First-principles data

- SiGe (F-43m) with N replacing 3.12% of the Si atoms (7.3×10²⁰ cm⁻³), ordered alloy supercell, periodic charge-neutral doping, pristine r2SCAN lattice constants, SOC not included: HSE06 on r2SCAN geometries (remark: not checked against measurements) calculated host E_g without dopants 1.091 eV, calculated shift in bandgap energy from the undoped to the doped crystal (host-like band edges) 0.095 eV